{"formula": "one Fe atom on suspended single-layer 1H-WS2 containing one W vacancy", "xc": "r2SCAN+rVV10", "remark": "not checked against measurements; the atom falls into the opening, which then holds it; leaving the opening costs more", "Eb for penetration through the sheet, from the landing site [eV]": 0.00}
{"formula": "one Ti atom on free-standing intact monolayer h-BN under 4% biaxial tension", "xc": "rev-vdW-DF2 on r2SCAN+rVV10 geometries", "remark": "not checked against measurements; assumes that the spin changes freely", "Eb for penetration through the sheet, from the landing site [eV]": 2.98}
{"formula": "Ru adatom on freestanding h-BN monolayer with one B vacancy and 3 O substituents on its rim", "xc": "HSE06+rVV10 on r2SCAN+rVV10 geometries", "remark": "not checked against measurements; assumes that the spin changes freely", "Eb for penetration through the sheet, from the landing site [eV]": 2.46}
{"formula": "W adatom on a free-standing 1H-WSe2 monolayer with a nearest-neighbour Se divacancy in the top layer", "xc": "HSE06+rVV10 on r2SCAN+rVV10 geometries", "remark": "not checked against measurements; from below, a trap on the path costs more to leave; leaving the opening costs more", "permeation barrier through the sheet from the upper side, relative to the adsorption site where the atom lands [eV]": 1.53}